Calculations on ZrBeSi (space group P63/mmc) with r2SCAN yield a Bader volume averaged over Zr sites of 14.2 Å3, a Bader volume averaged over Be sites of 3.7 Å3 and a Bader volume averaged over Si sites of 25.6 Å3.
With r²SCAN+rVV10, we obtain for C23H14O3 (space group P-1) a Bader volume averaged over C sites of 10.5 Å3, a Bader volume averaged over H sites of 6.4 Å3 and a Bader volume averaged over O sites of 17.9 Å3.
With r2SCAN, we obtain for Ca2Ir3PdSi4 (space group P-4m2) a Bader volume averaged over Ca sites of 12.5 Å3, a Bader volume averaged over Ir sites of 25.6 Å3, a Bader volume averaged over Pd sites of 18.9 Å3 and a Bader volume averaged over Si sites of 12.0 Å3.
With r2SCAN, we obtain for NiZnBi (space group P21/m) a Bader volume averaged over Ni sites of 13.6 Å3, a Bader volume averaged over Zn sites of 14.5 Å3 and a Bader volume averaged over Bi sites of 26.1 Å3.
With r2SCAN, we obtain for YVB4 (space group Pbam) a Bader volume averaged over Y sites of 12.6 Å3, a Bader volume averaged over V sites of 9.2 Å3 and a Bader volume averaged over B sites of 9.6 Å3.
Calculations on γ-BaAlF5 (space group P21) with r2SCAN yield a Bader volume averaged over Ba sites of 23.7 Å3, a Bader volume averaged over Al sites of 3.0 Å3 and a Bader volume averaged over F sites of 13.4 Å3.
With r2SCAN, we obtain for BaSrMgAg (space group F-43m) a Bader volume averaged over Ba sites of 32.8 Å3, a Bader volume averaged over Sr sites of 24.9 Å3, a Bader volume averaged over Mg sites of 40.3 Å3 and a Bader volume averaged over Ag sites of 43.9 Å3.
Calculations on C26H24Br2CoN4O8 (space group P-1) with r²SCAN+rVV10 yield a Bader volume averaged over N sites of 15.1 Å3, a Bader volume averaged over H sites of 4.7 Å3, a Bader volume averaged over Co sites of 9.1 Å3, a Bader volume averaged over C sites of 9.8 Å3, a Bader volume averaged over O sites of 16.6 Å3 and a Bader volume averaged over Br sites of 38.5 Å3.
With r²SCAN+rVV10, we obtain for CaMgSnAs2 (space group Cmc21) a Bader volume averaged over Ca sites of 14.9 Å3, a Bader volume averaged over Mg sites of 6.6 Å3, a Bader volume averaged over Sn sites of 30.9 Å3 and a Bader volume averaged over As sites of 38.3 Å3.
Calculations on Pd5TlP (space group P4/mmm) with r2SCAN yield a Bader volume averaged over Pd sites of 16.2 Å3, a Bader volume averaged over Tl sites of 17.6 Å3 and a Bader volume averaged over P sites of 12.5 Å3.
Calculations on RbLiTcBr6 (space group P-31c) with r²SCAN+rVV10 yield a Bader volume averaged over Rb sites of 29.2 Å3, a Bader volume averaged over Li sites of 3.7 Å3, a Bader volume averaged over Tc sites of 13.9 Å3 and a Bader volume averaged over Br sites of 37.8 Å3.
Calculations on Sc2TiCo2 (space group Immm) with r2SCAN yield a Bader volume averaged over Sc sites of 11.8 Å3, a Bader volume averaged over Ti sites of 14.5 Å3 and a Bader volume averaged over Co sites of 21.9 Å3.